Simulation summary

formula  space group  theory  remark  energy of mixing from GeO2 and SnO2 in the P42/mnm structure [meV/atom]
SnGeO4  I4_1md, #109  hybrid DFT (HSE06)  -  49.48
SnGe3O8  Immm, #71  hybrid DFT (HSE06)  doubtful: it includes the strain energy of another functional's geometry  42.10
Sn3GeO8  Immm, #71  hybrid DFT (HSE06)  -  35.03